According to GGA-PBEsol, monoclinic ZnAsP (Cm, no. 8) (on the lattice of HgAsP) has a mean nearest-neighbor separation of 2.631 Å and an avg. NN distance at the Zn site (12 neighbors) of 3.440 Å.
According to r2SCAN meta-GGA, tetragonal LaCuGa₂Al (I4̄m2, no. 119) (on the lattice of LaAgGa2Al) has a mean nearest-neighbor separation of 2.740 Å and an avg. NN distance at the Cu site (4 neighbors) of 2.597 Å.
At the HSE06 hybrid DFT level, tetragonal Sc₂GaN₃ (I4/mmm, no. 139) (+2% biaxial strain in the (001) plane, other dimensions held) shows a mean nearest-neighbor separation of 2.131 Å, a min. Ga–1NN distance of 2.133 Å and a distance from Ga to its farthest first-shell neighbor of 2.260 Å.
According to GGA-PBEsol, rhombohedral In₃AlP₄ (R3m, no. 160) (+2.25% shear strain between [11-20] and [0001]) has a mean nearest-neighbor separation of 2.468 Å, a min. P–1NN distance of 2.358 Å and a distance from P to its farthest first-shell neighbor of 2.556 Å.
According to r2SCAN meta-GGA, tetragonal Al₅As₄Sb (I4̄m2, no. 119) (+1% uniaxial strain along [001], other dimensions held) has a mean nearest-neighbor separation of 2.497 Å, a min. Al–1NN distance of 2.482 Å and a distance from Al to its farthest first-shell neighbor of 2.626 Å.
According to r2SCAN meta-GGA, orthorhombic Ca₄SeTe₃ (Cmmm, no. 65) (+3% uniaxial strain along [010], other dimensions held) has a mean nearest-neighbor separation of 3.120 Å, a min. Te–1NN distance of 3.137 Å and a distance from Te to its farthest first-shell neighbor of 3.294 Å.
At the r2SCAN meta-GGA level, hexagonal YAlSn (P6̄m2, no. 187) (on the lattice of LaAlSn) shows a mean nearest-neighbor separation of 2.913 Å and an avg. NN distance at the Y site (12 neighbors) of 3.448 Å.
According to r2SCAN meta-GGA, tetragonal TaVRu₂ (P4/mmm, no. 123) (on the lattice of ZrVRu2) has a mean nearest-neighbor separation of 2.717 Å and an avg. NN distance at the Ta site (8 neighbors) of 2.717 Å.
At the r2SCAN meta-GGA level, tetragonal Mg₂TiCu (I4/mmm, no. 139) (on the lattice of Mg2ZrCu) shows a mean nearest-neighbor separation of 2.803 Å and an avg. NN distance at the Ti site (4 neighbors) of 2.659 Å.
At the r2SCAN meta-GGA level, orthorhombic CdPb₃Te₄ (Pmm2, no. 25) (on the lattice of CdHg3Te4) shows a mean nearest-neighbor separation of 2.863 Å and an avg. NN distance at the Pb site (4 neighbors) of 3.008 Å.
According to r2SCAN meta-GGA, tetragonal hafnium monosulfide (I4₁md, no. 109) (-3% biaxial strain in the (001) plane, other dimensions held) has a mean nearest-neighbor separation of 2.539 Å, a min. Hf–1NN distance of 2.539 Å and a distance from Hf to its farthest first-shell neighbor of 2.558 Å.
According to HSE06+D3, Hf2PtS6 (P-3m1) (+2% uniaxial strain along [11-20], other dimensions held) has a mean nearest-neighbor separation of 2.476 Å, a min. S–1NN distance of 2.382 Å and a distance from S to its farthest first-shell neighbor of 2.538 Å.
According to r2SCAN meta-GGA, orthorhombic Si₇C (Pmm2, no. 25) (-2.4% uniaxial strain along [100], other dimensions held) has a mean nearest-neighbor separation of 2.124 Å, a min. Si–1NN distance of 1.931 Å and a distance from Si to its farthest first-shell neighbor of 2.391 Å.
According to GGA-PBEsol, tetragonal Zr₄CoPd (P4/mmm, no. 123) (on the lattice of Ti4CoPd) has a mean nearest-neighbor separation of 2.611 Å and a d_avg (Zr site to first-shell neighbours) of 2.842 Å.
According to HSE06 hybrid DFT, tetragonal Pb₂GeTe₂F₂ (P4̄m2, no. 115) (on the lattice of Ba2GeTe2F2) has a mean nearest-neighbor separation of 2.786 Å and an avg. NN distance at the Pb site (4 neighbors) of 2.648 Å.
According to r2SCAN meta-GGA, tetragonal Sc₂NbAlC (P4/mmm, no. 123) (on the lattice of Sc2ZrAlC) has a mean nearest-neighbor separation of 2.429 Å and an avg. NN distance at the Nb site (2 neighbors) of 2.275 Å.
According to r2SCAN meta-GGA, tetragonal LaPtIn₃ (I4mm, no. 107) (+2% biaxial strain in the (001) plane, other dimensions held) has a mean nearest-neighbor separation of 2.847 Å, a min. In–1NN distance of 2.634 Å and a distance from In to its farthest first-shell neighbor of 3.264 Å.
According to r2SCAN meta-GGA, cubic SrHfF₆ (Fm3̄m, no. 225) (on the lattice of CaHfF6) has a mean nearest-neighbor separation of 2.007 Å and an avg. NN distance at the Sr site (6 neighbors) of 2.286 Å.
At the r2SCAN meta-GGA level, tetragonal TiPtCu (P4/nmm, no. 129) (on the lattice of TiPtAu) shows a mean nearest-neighbor separation of 2.652 Å and an avg. NN distance at the Cu site (14 neighbors) of 2.936 Å.
At the r2SCAN meta-GGA level, tetragonal Pt₃Cu (P4/mmm, no. 123) (on the lattice of Au3Cu) shows a mean nearest-neighbor separation of 2.762 Å and an avg. NN distance at the Pt site (12 neighbors) of 2.849 Å.
According to r2SCAN+D3(BJ), AuSeCl (P-1) (on the lattice of AuSCl) has a mean nearest-neighbor separation of 2.341 Å and an avg. NN distance at the Se site (3 neighbors) of 2.397 Å.
According to r2SCAN meta-GGA, β-cristobalite-type germanium(IV) oxide (I4̄2d, no. 122) (+3% biaxial strain in the (001) plane) (remark: doubtful: two programs disagree under PBEsol) has a mean nearest-neighbor separation of 1.749 Å, a min. O–1NN distance of 1.749 Å and a distance from O to its farthest first-shell neighbor of 1.749 Å.
At the r2SCAN meta-GGA level, alpha-VIr (+2.4% uniaxial strain along [010], other dimensions held) shows a mean nearest-neighbor separation of 2.505 Å, a min. Ir–1NN distance of 2.667 Å and a distance from Ir to its farthest first-shell neighbor of 3.000 Å.
According to r2SCAN meta-GGA, tetragonal Ag₂ZnGeTe₄ (I4̄, no. 82) (+3.6% shear strain between [100] and [001]) has a mean nearest-neighbor separation of 2.664 Å, a min. Zn–1NN distance of 2.634 Å and a distance from Zn to its farthest first-shell neighbor of 2.659 Å.
At the r2SCAN meta-GGA level, trigonal BaScPd₂Ga₂ (P3̄m1, no. 164) (on the lattice of BaYPd2Ga2) shows a mean nearest-neighbor separation of 2.840 Å and an avg. NN distance at the Sc site (12 neighbors) of 2.948 Å.
At the r2SCAN meta-GGA level, monoclinic YScIn₂N₄ (C2/m, no. 12) (+2.4% biaxial strain in the (001) plane, other dimensions held) shows a mean nearest-neighbor separation of 2.314 Å, a min. In–1NN distance of 2.300 Å and a distance from In to its farthest first-shell neighbor of 2.450 Å.
At the HSE06 hybrid DFT level, tetragonal KGaSe₂ (I4/mcm, no. 140) (on the lattice of KGaPo2) shows a mean nearest-neighbor separation of 2.786 Å and an avg. NN distance at the Se site (2 neighbors) of 2.517 Å.
At the r2SCAN meta-GGA level, tetragonal distrontium silicate (I4/mmm, no. 139) (on the lattice of Ca2SiO4) shows a mean nearest-neighbor separation of 1.933 Å and an avg. NN distance at the Sr site (9 neighbors) of 2.482 Å.
According to r2SCAN meta-GGA, trigonal HfTaNb₂C₂ (P3m1, no. 156) (on the lattice of TiTaNb2C2) has a mean nearest-neighbor separation of 2.183 Å and an avg. NN distance at the Hf site (3 neighbors) of 2.242 Å.
At the HSE06 hybrid DFT level, BaTiF6 (Cmme) (on the lattice of BaZrF6) shows a mean nearest-neighbor separation of 2.057 Å and an avg. NN distance at the Ti site (8 neighbors) of 2.055 Å.
According to r2SCAN meta-GGA, orthorhombic Hf₂VN₃ (Immm, no. 71) has a mean nearest-neighbor separation of 2.214 Å, a cell length a of 3.181 Å, a lattice constant b of 4.447 Å, a c lattice constant of 9.361 Å and an avg. NN distance at the V site (6 neighbors) of 2.229 Å.
According to r2SCAN meta-GGA, tetragonal Hf₃TiPd₂ (P4mm, no. 99) (-2.4% biaxial strain in the (001) plane, other dimensions held) has a mean nearest-neighbor separation of 2.788 Å, a min. Hf–1NN distance of 2.821 Å and a distance from Hf to its farthest first-shell neighbor of 3.507 Å.